Calculated properties

compound & space group & theory & result \\
\hline
YPt5Ge & P4/mmm & r²SCAN & unscreened plasma energy of free electrons 4.39 eV; least unscreened plasma energy over polarisations 3.55 eV; lowest plasmon 13.04 eV; sunlight absorbed by an opaque piece 44 %; daylight through a 10 nm film 13 %; width of hyperbolic range 0.00 eV \\
ScY$_6$S$_8$ & Fm$\bar{3}$m & r²SCAN & unscreened plasma energy of free electrons 4.35 eV; lowest plasmon 2.33 eV; width of clear window above plasmon 0.00 eV; plasmonic quality −ε1/ε2 at 633 nm 1.7; sunlight absorbed by an opaque piece 39 %; daylight through a 10 nm film 85 % \\
MoZrHf$_2$ & P4/mmm & r²SCAN & unscreened plasma energy of free electrons 5.35 eV; least unscreened plasma energy over polarisations 4.06 eV; lowest plasmon 13.29 eV; plasmonic quality −ε1/ε2 at 633 nm 0.21; sunlight absorbed by an opaque piece 39 %; daylight through a 10 nm film 31 % \\
Ta$_2$PuRb$_2$O$_7$ & I4/mmm & r²SCAN+U & unscreened plasma energy of free electrons 2.04 eV; lowest plasmon 1.41 eV; width of clear window above plasmon 3.68 eV; sunlight absorbed by an opaque piece 80 %; daylight through a 10 nm film 93 %; mean interband ε2 from 800 to 2500 nm 1.7 \\
In$_6$La$_5$Sr & Immm & r²SCAN & unscreened plasma energy of free electrons 3.09 eV; lowest plasmon 11.54 eV; plasmonic quality −ε1/ε2 at 633 nm 0.19; sunlight absorbed by an opaque piece 40 %; daylight through a 10 nm film 22 %; width of hyperbolic range 0.00 eV \\
Y6Si2Se3S & C2/m & r²SCAN & unscreened plasma energy of free electrons 3.91 eV; least unscreened plasma energy over polarisations 3.60 eV; lowest plasmon 16.41 eV; sunlight absorbed by an opaque piece 61 %; daylight through a 10 nm film 48 %; width of hyperbolic range 0.00 eV \\
Cu3Au-type Cu$_3$Pt & - & r²SCAN & unscreened plasma energy of free electrons 6.82 eV; plasmonic quality −ε1/ε2 at 633 nm 0.53; sunlight absorbed by an opaque piece 33 %; daylight through a 10 nm film 26 %; mean interband ε2 from 800 to 2500 nm 24 \\
RhRuNiNb & Pmmm & r²SCAN & unscreened plasma energy of free electrons 5.26 eV; least unscreened plasma energy over polarisations 4.51 eV; lowest plasmon 9.64 eV; sunlight absorbed by an opaque piece 34 %; daylight through a 10 nm film 8 %; width of hyperbolic range 0.00 eV \\
Rh$_3$Er$_2$Ge & R$\bar{3}$m & r²SCAN & unscreened plasma energy of free electrons 4.42 eV; least unscreened plasma energy over polarisations 3.46 eV; lowest plasmon 15.53 eV; plasmonic quality −ε1/ε2 at 633 nm 0.06; sunlight absorbed by an opaque piece 40 %; daylight through a 10 nm film 20 % \\
CaYAg3 & Cmcm & r²SCAN & unscreened plasma energy of free electrons 4.34 eV; least unscreened plasma energy over polarisations 3.63 eV; lowest plasmon 9.98 eV; plasmonic quality −ε1/ε2 at 633 nm 1.3; sunlight absorbed by an opaque piece 28 %; daylight through a 10 nm film 45 % \\
Y$_3$Te$_2$S & P$\bar{3}$m1 & r²SCAN+rVV10 & unscreened plasma energy of free electrons 3.93 eV; least unscreened plasma energy over polarisations 3.54 eV; lowest plasmon 16.41 eV; plasmonic quality −ε1/ε2 at 633 nm 0.44; sunlight absorbed by an opaque piece 47 %; daylight through a 10 nm film 64 % \\
TiTa4Fe5 & P4/mmm & r²SCAN & unscreened plasma energy of free electrons 4.69 eV; least unscreened plasma energy over polarisations 4.37 eV; lowest plasmon 20.88 eV; sunlight absorbed by an opaque piece 43 %; daylight through a 10 nm film 19 %; width of hyperbolic range 0.00 eV \\
AuPd$_2$Fe & P4/mmm & r²SCAN & unscreened plasma energy of free electrons 3.14 eV; lowest plasmon 21.71 eV; plasmonic quality −ε1/ε2 at 633 nm 0.40; sunlight absorbed by an opaque piece 32 %; daylight through a 10 nm film 16 %; mean interband ε2 from 800 to 2500 nm 60 \\
Mo$_5$P$_4$ & I4/m & r²SCAN & unscreened plasma energy of free electrons 3.55 eV; least unscreened plasma energy over polarisations 2.44 eV; lowest plasmon 22.82 eV; sunlight absorbed by an opaque piece 47 %; daylight through a 10 nm film 19 %; width of hyperbolic range 0.00 eV \\
Pt$_3$RhSb$_4$ & P2/m & r²SCAN & unscreened plasma energy of free electrons 5.80 eV; least unscreened plasma energy over polarisations 5.50 eV; plasmonic quality −ε1/ε2 at 633 nm 0.71; sunlight absorbed by an opaque piece 32 %; daylight through a 10 nm film 28 %; mean interband ε2 from 800 to 2500 nm 39 \\
Ag$_2$PdSr$_2$ & C2/m & r²SCAN & unscreened plasma energy of free electrons 3.49 eV; least unscreened plasma energy over polarisations 3.08 eV; lowest plasmon 8.12 eV; plasmonic quality −ε1/ε2 at 633 nm 0.28; sunlight absorbed by an opaque piece 43 %; daylight through a 10 nm film 39 % \\
Y$_6$AsSe$_5$ & C2/m & r²SCAN & unscreened plasma energy of free electrons 4.47 eV; least unscreened plasma energy over polarisations 4.07 eV; lowest plasmon 2.34 eV; width of clear window above plasmon 0.00 eV; plasmonic quality −ε1/ε2 at 633 nm 1.7; sunlight absorbed by an opaque piece 37 % \\
Au$_2$NbTi$_3$C$_2$ & P3m1 & r²SCAN & unscreened plasma energy of free electrons 2.98 eV; least unscreened plasma energy over polarisations 2.65 eV; lowest plasmon 13.34 eV; plasmonic quality −ε1/ε2 at 633 nm 0.01; sunlight absorbed by an opaque piece 42 %; daylight through a 10 nm film 26 % \\
InAuNiY & F$\bar{4}$3m & r²SCAN & unscreened plasma energy of free electrons 5.56 eV; lowest plasmon 12.76 eV; plasmonic quality −ε1/ε2 at 633 nm 0.71; sunlight absorbed by an opaque piece 35 %; daylight through a 10 nm film 40 %; mean interband ε2 from 800 to 2500 nm 33 \\
Y2Ir3CuP4 & P-4m2 & r²SCAN & unscreened plasma energy of free electrons 4.15 eV; least unscreened plasma energy over polarisations 2.64 eV; lowest plasmon 20.21 eV; sunlight absorbed by an opaque piece 48 %; daylight through a 10 nm film 41 %; width of hyperbolic range 0.00 eV \\
Mg2Pd3P2 & C2/m & r²SCAN & unscreened plasma energy of free electrons 3.78 eV; least unscreened plasma energy over polarisations 2.99 eV; lowest plasmon 17.27 eV; plasmonic quality −ε1/ε2 at 633 nm 0.05; sunlight absorbed by an opaque piece 47 %; daylight through a 10 nm film 34 % \\
Ca2MgIn & Fm-3m & r²SCAN & unscreened plasma energy of free electrons 4.63 eV; lowest plasmon 10.13 eV; plasmonic quality −ε1/ε2 at 633 nm 0.08; sunlight absorbed by an opaque piece 37 %; daylight through a 10 nm film 24 %; mean interband ε2 from 800 to 2500 nm 28 \\
CrH2 & I4/mmm & r²SCAN & unscreened plasma energy of free electrons 2.55 eV; least unscreened plasma energy over polarisations 2.44 eV; lowest plasmon 7.40 eV; sunlight absorbed by an opaque piece 54 %; daylight through a 10 nm film 31 %; width of hyperbolic range 0.00 eV \\
GaZn$_2$LaGe & Imm2 & r²SCAN & unscreened plasma energy of free electrons 3.52 eV; least unscreened plasma energy over polarisations 2.48 eV; lowest plasmon 13.23 eV; sunlight absorbed by an opaque piece 39 %; daylight through a 10 nm film 19 %; width of hyperbolic range 0.00 eV \\